Computed values

Zr3TiC4 [Pm-3m], B substituting for C (next to 6 Zr), 1 in 16 | PET-OMAD-S (machine-learned potential) | substitution energy 1.51 eV
CoNiGe$_{2}$Si$_{2}$ [R3m, rhombohedral], point defect Al$_{\mathrm{Co}}$, 1 out of 4 | PBEsol (remark: doubtful) | substitution energy 2.60 eV
ZnN2H4Se [P21], Cu substituting for Zn, 1 in 4 | r2SCAN (remark: doubtful: the cell isn't fully relaxed) | substitution energy 1.93 eV
MgO [Fm-3m], Sb substituting for Mg, 1 in 27 | r2SCAN (remark: doubtful: it includes the strain energy of another functional's geometry) | substitution energy 10.14 eV
Pt$_{2}$Al$_{3}$ [P$\bar{3}$m1, trigonal], point defect In$_{\mathrm{Al}}$ (11-fold site), 1 out of 18 | PBE (remark: doubtful: it includes the strain energy of another functional's geometry) | substitution energy 1.11 eV
CrB-type NiB, point defect Co$_{\mathrm{Ni}}$, 1 out of 12 | MACE-MPA-0 (machine-learned potential) | substitution energy -0.20 eV
GaAl$_{3}$PAs$_{3}$ [R3m, rhombohedral], point defect Zn$_{\mathrm{Ga}}$, 1 out of 4 | LDA (remark: doubtful: it includes the strain energy of another functional's geometry) | substitution energy 1.22 eV
InGa$_{2}$As$_{2}$Sb [Cm, monoclinic], point defect Zn$_{\mathrm{Ga}}$, at a (001) biaxial strain of -1% (ordered structure's axes), site fraction 1/10 | PBEsol | substitution energy 0.30 eV
Ga$_{4}$NPAs$_{2}$ [I$\bar{4}$, tetragonal], point defect O$_{\mathrm{N}}$, 1 out of 4 | PBEsol | substitution energy -1.37 eV
Ge$_{2}$STe [Cm, monoclinic], point defect Sb$_{\mathrm{Ge}}$ (site 1 of 2), 1 out of 18 | PBEsol | substitution energy 0.63 eV
Li16Nb2N8O [R-3], C substituting for N (site 1 of 2), 1 in 8 | PBE | substitution energy 4.03 eV
W2CuAl5 [P4/mmm], In substituting for Al (next to 6 Al, 2 Cu and 4 W), 1 in 20 | PBE (remark: doubtful: it includes the strain energy of another functional's geometry) | substitution energy 1.49 eV
1T-HfSe$_{2}$ [P$\bar{3}$m1, trigonal], point defect Cl$_{\mathrm{Se}}$, 1 out of 18 | PBE+D3(BJ) | substitution energy -0.61 eV
Pt2PbO4 [P-1], Sn substituting for Pt (site 3 of 4), 1 in 8 | PBE (remark: doubtful: it includes the strain energy of another functional's geometry) | substitution energy -0.54 eV
rutile MgF$_{2}$ [P4$_{2}$/mnm, tetragonal], point defect S$_{\mathrm{F}}$, 1 out of 16 | PBEsol | substitution energy 6.77 eV
Mo$_{2}$STe$_{3}$ [P3m1, trigonal], point defect P$_{\mathrm{S}}$, 1 out of 4 | LDA | substitution energy 1.41 eV